Calculated properties

With HSE06, we obtain for the (1 1 2) surface of CuInSiS4 in I-4, no. 82 (S termination above CuInSi, from the bulk band edges) an ionization potential of 6.7 eV.